Crystal  System  Theory  Remark  Result
In vacancy near the pseudomorphic In0.5Ga0.5As/InP(001) interface  6.7 Å deep in InP, measured from interface 1, 4-fold coordinated by P  HSE06  one site in one model; a metastable level; the defect moves or rebonds away from this site; this method missed its lab check  transition level above valence band of In0.5Ga0.5As (+3/+2) 0.22 eV; transition level below conduction band of In0.5Ga0.5As (+3/+2) 0.30 eV; transition level above valence band of InP (+3/+2) 0.68 eV; transition level below conduction band of InP (+3/+2) 0.64 eV
As_Ga near the Al2O3/cation-terminated In0.5Ga0.5As(001) interface  3.1 Å into the In0.5Ga0.5As from interface 1, the upper cation-terminated (001) face of In0.5Ga0.5As against Al2O3, site bonded to 4 As  TASK  one site in one model; the same calculation in HSE06 missed its lab check  transition level above valence band of In0.5Ga0.5As (+2/+1) 0.14 eV